Task: estimate the GGA-PBE result for Fe3Co2Ni in P2/m (under biaxial strain of -1% in the (100) plane).
Answer: longest Co bond length in the first coordination shell 2.957 angstrom and εzz (z normal to the (100) plane) 0.830 %

Task: estimate the GGA-PBE result for K2CaC2O6 in R-3m (-1.5% biaxial strain in the (0001) plane).
Answer: εzz (z normal to the (0001) plane) 1.571 %

Task: estimate the PET-MAD-S 1.6 (machine-learned potential) result for Hf5CN4 in R-3m (under biaxial strain of -2.4% in the (0001) plane).
Answer: strain energy 17.31 meV atom⁻¹ and average in-plane stress (tensile positive) -10.06 GPa

Task: estimate the GGA-PBEsol result for Na2CO3 in C2/m (-1.5% biaxial strain in the (001) plane) (remark: doubtful).
Answer: hole conductivity effective mass (directional harmonic mean) 2.717 m0

Task: estimate the PET-OMat-S (machine-learned potential) result for Li2CaSrH6 in P4/mmm.
Answer: average volume per atom 10.3 Å3/atom

Q: What does r²SCAN give for SnSi6C7 in R3m (under biaxial strain of +2% in the (0001) plane)?
A: The average electron effective mass is 0.39 m0.

Q: What does r²SCAN give for ordered Sn0.375Si0.125Ge0.5 in Amm2 (ε_[001] = +1.6%, uniaxial) (remark: doubtful: the k-mesh, or the interpolation on it, may be too coarse)?
A: The DOS near EF (about ±0.2 eV) is 0.062 states/eV per atom.

Task: estimate the HSE result for ZnSiN2 in R3m (at 5 GPa).
Answer: calculated energy gap 2.19 eV